Simulation summary

Calculations on NaSbTe2 (Amm2) (ordered P1 structure with 50% unlike-atom pairs) with LAK yield a CBM effective mass of 0.17 m_0.
Calculations on TiMo5Ge2 (P-4m2) with HSE06 (remark: doubtful: it includes the strain energy of another functional's geometry) yield an E_form of -0.31 eV atom⁻¹.
Calculations on In8Ga3 (C2/m) with optB88-vdW yield a calculated band-gap energy of 0.00 eV.
With r2SCAN, we obtain for Co4ZnSi3 (R3) (-1.6% biaxial strain in the (0001) plane) a net magnetic moment μ of 0.27 Bohr magnetons per atom.
With PBEsol, we obtain for Ca2ScAuS6 (Fm-3m) (keeping the Ba2ScAuS6 lattice) an electronic density of states near the Fermi level (within about 0.2 eV) of 0.598 states/eV per atom.
Calculations on NbPt3S4Se4 (P-6m2) with HSE06+D3(BJ) yield a calculated band-gap energy of 0.00 eV.
Calculations on Co2NiAl4 (R-3m) with MACE-MPA-0 (machine-learned potential) (remark: without LO-TO splitting) yield a highest phonon wavenumber at q = 0 (without LO–TO splitting) of 338 1/cm.
Calculations on VCrB2 (Amm2) (under biaxial strain of +1.5% in the (001) plane) with PBEsol yield a V/N of 8.7 Å³ per atom.
Calculations on Ti2PSb (P63/mmc) (uniaxial strain ε = +2% along [11-20]) with optB88-vdW yield an electronic density of states near the Fermi level (within about 0.2 eV) of 0.417 states/eV per atom, a ΔE vs. the undeformed cell of 3.119 meV/atom and an applied uniaxial stress (σ > 0 for tension) of 2.607 GPa.
Calculations on In2Ga2S5Se (C2) with PET-OMat-S+D3(BJ) (machine-learned potential) (remark: without LO-TO splitting) yield a highest phonon wavenumber at q = 0 (without LO–TO splitting) of 344 1/cm.
With r2SCAN+D3(BJ), we obtain for ZrSe2O6 (P-3m1) (+1.5% biaxial strain in the (0001) plane) a strain perpendicular to the (0001) plane of -2.261 %.
Calculations on SnPtS3Te (P3m1) with r2SCAN-L yield an electronic density of states near the Fermi level (within about 0.2 eV) of 0.243 states/eV per atom.
Calculations on RbCaVI2Cl4 (C2) (antiferromagnetic order between adjacent (110) planes) with PBEsol yield a ρ of 3.183 g/cm3 and a mean NN distance of 2.588 angstrom.
With SevenNet-0 (machine-learned potential), we obtain for Cu2Cr3TaS8 (R-3m) (remark: not the ground state) an E_form of -0.74 eV atom⁻¹.
Measurements on P2O5 (M form, R3c) find a formation enthalpy of -360 kcal/mol (291 K, from white P, combustion calorimetry). With MACE-MPA-0 (machine-learned potential), we obtain for P2O5 (C2/c) (remark: doubtful: it relaxed to a cell whose proportions differ from the given one's by over 8%) an E_form of -1.96 eV atom⁻¹.
With r2SCAN+D3(BJ), we obtain for OCl2 (I41/amd) (at 0.5 GPa) a cell parameter a of 7.479 angstrom, a lattice parameter c of 8.785 angstrom, a ρ of 2.349 g/cm3 and a mean NN distance of 1.715 angstrom.